{"formula": "LuAP (LuAlO3)", "sg": "Ia-3", "xc": "DFT (r2SCAN)", "cell volume per atom [A^3/atom]": 11}
{"formula": "CoPt", "sg": "Pmma", "xc": "DFT (r2SCAN)", "net magnetization [Bohr magnetons per atom]": 1.3, "experiment": "CoPt (tetragonal, P4/mmm): saturation moment per atom 1.18 μB (low temperature)"}
{"formula": "rhenium iridium nitride Re4IrN", "sg": "P-6m2", "xc": "DFT (r2SCAN)", "K0 [GPa]": 403}
{"formula": "yttrium bismuth sulfide YBi3S6", "sg": "R-3m", "xc": "hybrid DFT (HSE06)", "calculated band gap [eV]": 1.8}